1. AuCuInGaSe₄ (I4̄, tetragonal): DFT-HSE06 heat of formation -0.51 eV/atom
2. In₃AlP₂As₂ (R3m, rhombohedral): DFT-PBEsol heat of formation -0.26 eV/atom
3. ordered Sr₀.₅Ca₀.₅S (R3̄m, rhombohedral): PBEsol+D3 heat of formation -2.43 eV/atom
4. Ca4AsTe2Cl (I4/mmm): DFT-PBEsol heat of formation -1.65 eV/atom
5. Ni2GaSi (P63/mmc): SCAN (remark: doubtful: it includes the strain energy of another functional's geometry) heat of formation -0.34 eV/atom
6. RbCdAsF₆ (P312, trigonal): TM (remark: doubtful: it includes the strain energy of another functional's geometry) heat of formation -2.29 eV/atom
7. ordered Mg₀.₈Zn₀.₂O (I4/m, tetragonal): SCAN (remark: doubtful: it includes the strain energy of another functional's geometry) heat of formation -2.78 eV/atom
8. CsRbLi₃I₅ (Cm, monoclinic): DFT-r2SCAN heat of formation -1.65 eV/atom
9. ZnGa₂Se₂S₂ (C2, monoclinic): DFT (LDA) heat of formation -0.72 eV/atom
10. Fr3ScF6 (I4/m): DFT-PBEsol heat of formation -3.24 eV/atom
11. Sr₃Ti₂PbO₉ (P3̄m1, trigonal): r2SCAN+rVV10 heat of formation -2.97 eV/atom
12. Pt8Ga (I4/mmm): DFT-PBEsol heat of formation -0.19 eV/atom
13. Ta₆CN₅ (Amm2, orthorhombic): N12 heat of formation -1.01 eV/atom
14. ZrTe₂S (P2₁/m, monoclinic): DFT (LDA) (remark: doubtful: it includes the strain energy of another functional's geometry) heat of formation -0.92 eV/atom
15. Na₂SnGeI₆ (R3, rhombohedral): DFT-HSE06 heat of formation -0.88 eV/atom
16. Co5Al4Si (P4/mmm): DFT (LDA) (remark: doubtful: it includes the strain energy of another functional's geometry) heat of formation -0.61 eV/atom
17. CsLiTe (P4/nmm, tetragonal): MACE-MPA-0 (machine-learned potential) heat of formation -1.08 eV/atom
18. Cu₂Al (P3̄m1, trigonal): MS-PBEl heat of formation -0.25 eV/atom; vs experiment: Cu2Al (γ): formation enthalpy -68.9 kJ/mol
19. KLiZnTe₂ (I4̄m2, tetragonal): DFT-PBEsol heat of formation -0.82 eV/atom
20. MgHfO3 (R-3): SCAN+rVV10 heat of formation -3.57 eV/atom
21. Y₂InN (P6₃/mmc, hexagonal): PET-OMat-S (machine-learned potential) heat of formation -1.10 eV/atom
22. MoRhCu (Imm2, orthorhombic): r2SCAN-L heat of formation -0.03 eV/atom
23. Zr₆AlGa₂N₃ (C2/m, monoclinic): DFT-HSE06 heat of formation -1.19 eV/atom
24. K2CuBi (Cmcm): DFT-HSE06 heat of formation -0.32 eV/atom